DFT-HSE06 gives Ca4PBiBr2 [P2/m, No. 10] an energy of formation of -1.5 eV per atom.